DFT results

Q: What does GGA-PBEsol give for tetragonal Ir1 Ni1 Ti1 Zn1 (space group No. 119)?
A: The C13 is 193.7 GPa, the C33 is 274.7 GPa, the C44 is 114.9 GPa, the isotropically averaged Drude plasma energy is 4.586 eV, the basal-plane Drude plasma energy ħω_p is 2.340 eV and the direction-averaged ρλ is 12.89 10⁻¹⁶ Ω m².

Q: What does HSE give for monoclinic Al1 As1 In2 P2 (space group No. 8) (at 1 GPa)?
A: The cell parameter a is 21.28 Å, the lattice parameter b is 4.101 Å, the c is 7.103 Å, the mass per unit volume is 4.471 g cm⁻³, the mean nearest-neighbour (NN) spacing is 2.454 Å and the minimum first-shell distance around In is 2.513 Å.